DFT results

We ran DFT (r2SCAN) on Co3Pt (space group I4/mmm, tetragonal) and found that its absolute local spin moment on Pt including SOC is 0.37 μ_B and its net spin magnetic moment including spin–orbit interaction is 6.22 μB per formula unit.
We ran r2SCAN shifted to the HSE06 gap on BiAlTeO6 (space group P-31c, trigonal) and found that its ordinary index n_o at 589 nm (E ⊥ c) is 2.10 and its refractive index n in the crystallographic c direction at λ = 589 nm is 2.12.
We ran DFT (r2SCAN) on KCrZrS4 (space group Pm, monoclinic) and found that its modulus of elasticity in shear is 21.5 GPa, its elastic modulus is 54.1 GPa, its Poisson's coefficient ν is 0.26, its density is 3.02 g/cm³, its bulk modulus is 34.7 GPa and its universal elastic anisotropy (A_U) is 2.7.
We ran DFT (r2SCAN) on Sr5Zn5Ga2 (space group C2/m, monoclinic) and found that its bandwidth of hyperbolic dispersion is 0.00 eV and its average interband ε₂ between 800 and 2500 nm is 32.
We ran DFT (r2SCAN) on CaAl2As2O7 (space group R32, rhombohedral) and found that its ab-plane hole mass is 23 m0 and its hole effective mass along c is 4.0 m0.
We ran DFT (r2SCAN) on Sr2Pt2ZnAl (space group Ibam, orthorhombic) (remark: metallic, and in good metals electrons carry most of the heat) and found that its ratio of bulk modulus to shear modulus is 2.78, its longitudinal sound velocity v_L is 3.30 km/s, its transverse wave speed c_T is 1.63 km/s, its mean sound speed is 1.83 km/s, its Debye temperature T_D is 191 K and its amorphous limit of the lattice thermal conductivity is 0.45 W/mK.
When Zr6MnAu2 (space group P-62m, hexagonal) is calculated with DFT (r2SCAN), the average Zr Bader charge is 1.03 e, the average Mn Bader charge is -1.94 e and the average Au Bader charge is -2.12 e.
When GeIrS (space group P21/c) is calculated with DFT (r2SCAN), the 3p orbital population per S atom (occupied states) is 4.4 and the centroid of the occupied S 3p PDOS (E_VBM = 0) is -4.43 eV.